Calculations on cubic NaF(100) with an orthorhombic Ti3B4(001) overlayer with r2SCAN+rVV10 (remark: this method failed a lab check: work of separation) yield a W_sep of 0.517 J/m².
With r2SCAN+rVV10, we obtain for tetragonal BaSe3(001) with a cubic Nb3Ge(100) overlayer (remark: this method failed a lab check: work of separation) a W_sep of 3.18 J/m².
With r2SCAN with hybrid band edges, we obtain for Al0.6Pr0.4O1.5/GaN (remark: a learned potential made the glass; this method failed a lab check: barrier for electrons; 4f levels left out) a band offset CBM(Al0.6Pr0.4O1.5) − CBM(GaN) of 1.87 eV.
Calculations on Fm-3m ZrO2(110) on R-3c RhF3(10-14) with r2SCAN+rVV10 with HSE06 band edges yield a band offset VBM(ZrO2) − VBM(RhF3) of -0.162 eV and a band offset CBM(ZrO2) − CBM(RhF3) of 1.63 eV.
Calculations on two-layer TaIrTe4 with r2SCAN+rVV10 (remark: this method failed a lab check: work of separation) yield a work of separation W_sep of 0.355 J/m².
With r2SCAN+rVV10 with HSE06 band edges, we obtain for orthorhombic InGaN2(010) [wurtzite (10-10)] contacted by cubic TmIn3(111) (remark: this method failed a lab check: a barrier's change between two metals on one substrate; 4f levels left out) an n-type Schottky barrier of 0.00579 eV and a p-type Schottky barrier of 1.59 eV.
Calculations on trigonal Tm2O2S(0001) on top of tetragonal SnO2(100) with r2SCAN+rVV10 with HSE06 band edges (remark: 4f levels left out) yield a band offset VBM(Tm2O2S) − VBM(SnO2) of 1.29 eV and a band offset CBM(Tm2O2S) − CBM(SnO2) of 2.57 eV.
Calculations on orthorhombic AlInN2(010) [wurtzite (10-10)] with a hexagonal LaCu2(10-11) overlayer with r2SCAN+rVV10 (remark: this method failed a lab check: work of separation) yield a W_sep of 2.84 J/m².